Simulation summary

[r²SCAN+rVV10] OH-terminated amorphous HfO2 (6.7 OH nm⁻²), pentanenitrile adsorbed, slab cell with a surface area of 1.19 nm² (remark: one patch of a glass that a learned potential made): change in the cell's dipole moment on adsorption (positive if its positive end points outward) = 0.37 e Å, zero-point correction to the adsorption energy = 0.04 eV, harmonic entropy of adsorption (250 °C, 1 bar) = -184 J/(mol K)